Simulation summary

Am1 Br1 F1 (P4/nmm)
functional: DFT-r2SCAN
average electron effective mass: 0.32 m_0

Ba1 La1 Ni1 S3 (Cmcm)
functional: r2SCAN+rVV10
average electron effective mass: 2.40 m_0

Ag1 O4 Te1 (C2/c)
functional: DFT-r2SCAN
average electron effective mass: 1.60 m_0

Bi1 Ga1 O3 (Pmc2₁)
functional: DFT-r2SCAN
average electron effective mass: 0.45 m_0

C₅H₅ClN₂ (P2₁/c)
functional: r2SCAN+rVV10
average electron effective mass: 6.00 m_0

Li3TcO4 (Pmmn)
functional: DFT-r2SCAN
average electron effective mass: 2.70 m_0

Au1 Ca2 P1 (Fm-3m)
functional: DFT-r2SCAN
average electron effective mass: 0.18 m_0

Cl8 K1 Sn2 V1 (P-1)
functional: r2SCAN+U+rVV10
average electron effective mass: 8.10 m_0